CaTl2I4 [C2/m] by evGW0@PBEsol -> computed band gap 3.76 eV
ordered MnCo2In1.5Ga1.5 [I4/mmm] by r2SCAN meta-GGA -> computed band gap 0.00 eV
YCuAl [P-62m] by rev-vdW-DF2 -> computed band gap 0.00 eV
NaIrS2 [R3m] by PBEsol0 -> computed band gap 2.64 eV
Ta4WNb [P4/mmm] by SCAN -> computed band gap 0.00 eV
Ti3TaGe2 [P-3m1] by r2SCAN meta-GGA -> computed band gap 0.00 eV
BaRu2GeAs [I4mm] by r2SCAN+SOC -> computed band gap 0.00 eV
ZrIrCoAl [F-43m], +1.2% biaxial strain in the (001) plane by HSE06 hybrid DFT -> computed band gap 0.00 eV